Computed values

Task: estimate the PBEsol on HSE06 geometries result for the carbon-boron pair (C_N–B_Al) in aluminum nitride AlN (charge 0, spin 1/2, about C1 symmetry, nucleus: N with 4 Al at 1.87 to 1.90 Å, 3.04 Å from the atom with the most spin).
Answer: a_iso(¹⁴N) 5.09 MHz, dipolar hyperfine coupling T of ¹⁴N (A∥ = A_iso + 2T) 3.05 MHz, quadrupolar coupling constant CQ for nitrogen-14 0.40 MHz and integrated spin magnetization in the atom's Voronoi volume 0.058 electrons